[GGA-PBEsol] monoclinic Au₂HgSiS₃Se (Cm) (remark: doubtful: the gap is so narrow that the bands may be inverted): directionally averaged hole effective mass (harmonic mean) = 0.350 m_0
[r²SCAN] monoclinic K₂Li₄Ac₂BiSb₃ (Cm): directionally averaged hole effective mass (harmonic mean) = 0.292 m_0
[r²SCAN] tetragonal ZrSnSi₂O₈ (I4̄) (remark: doubtful): directionally averaged hole effective mass (harmonic mean) = 1.706 m_0
[GGA-PBEsol] orthorhombic ordered Cd₀.₆Zn₀.₄S₀.₄Te₀.₆ (Imm2): directionally averaged hole effective mass (harmonic mean) = 0.198 m_0
[MVS] orthorhombic Be₂PN₃ (Cmc2₁): directionally averaged hole effective mass (harmonic mean) = 0.940 m_0
[GGA-PBEsol] rhombohedral Lu₆MoO₁₂, -3% uniaxial strain along [0001]: directionally averaged hole effective mass (harmonic mean) = 2.024 m_0, energy relative to the unstrained structure = 9.075 meV per atom, stress along the uniaxial loading direction (positive for tension) = -7.528 GPa
[vdW-DF-C09] cubic TiRuAl₂ (F4̄3m), +1.5% biaxial strain in the (111) plane: directionally averaged hole effective mass (harmonic mean) = 0.612 m_0
[r²SCAN] monoclinic K₂Ti₄O₉ (C2/m), -1.2% uniaxial strain along [010] (remark: doubtful): directionally averaged hole effective mass (harmonic mean) = 5.370 m_0
[rev-vdW-DF2] orthorhombic SbN₂F₅ (Immm) (remark: doubtful): directionally averaged hole effective mass (harmonic mean) = 5.601 m_0
[r²SCAN] monoclinic SrSnN₂O₈ (C2/m) (remark: doubtful): directionally averaged hole effective mass (harmonic mean) = 2.140 m_0
[r²SCAN-L] tetragonal MgLi₂GeS₄ (I4̄2m) (remark: doubtful): directionally averaged hole effective mass (harmonic mean) = 1.668 m_0
[MN15-L] cubic NbIrSi (F4̄3m): directionally averaged hole effective mass (harmonic mean) = 0.385 m_0
[HSE06+D3(BJ)] triclinic C₁₁H₁₇NO₃ (P1), +0.75% uniaxial strain along [001] (remark: doubtful): directionally averaged hole effective mass (harmonic mean) = 5.923 m_0
[r²SCAN] trigonal SrAs₂O₆ (P3̄1m), at 7.5 GPa: directionally averaged hole effective mass (harmonic mean) = 3.002 m_0
[r²SCAN] tetragonal CsCu₂P (I4₁/amd), at 2 GPa (remark: doubtful): directionally averaged hole effective mass (harmonic mean) = 0.811 m_0
[GGA-PBEsol] rhombohedral AsGaCl₆ (R3̄) (remark: doubtful): directionally averaged hole effective mass (harmonic mean) = 1.443 m_0
[GGA-PBEsol] monoclinic TiSnPt₂S₈ (C2/m) (remark: doubtful): directionally averaged hole effective mass (harmonic mean) = 0.598 m_0
[GGA-PBEsol] tetragonal Fr₂PtH₄ (I4/mmm) (remark: doubtful): directionally averaged hole effective mass (harmonic mean) = 4.727 m_0
[r²SCAN] trigonal SrTiV₂O₈ (P3̄m1) (remark: doubtful): directionally averaged hole effective mass (harmonic mean) = 2.077 m_0
[r²SCAN] rhombohedral ordered In₀.₄Ga₀.₆P₀.₈As₀.₂ (R3m): directionally averaged hole effective mass (harmonic mean) = 0.231 m_0
[vdW-DF2] TiWO5 (Pmc21), -0.75% uniaxial strain along [100] (remark: doubtful): directionally averaged hole effective mass (harmonic mean) = 1.829 m_0
[HSE06+D3] C2H6Hg (P21/c), at 0.5 GPa (remark: doubtful): directionally averaged hole effective mass (harmonic mean) = 2.478 m_0
[r²SCAN] trigonal CsGeBiI₆ (P312) (remark: doubtful): directionally averaged hole effective mass (harmonic mean) = 6.420 m_0
[GLLB-SC] monoclinic Cd₅BeS₅Se (Cm): directionally averaged hole effective mass (harmonic mean) = 0.525 m_0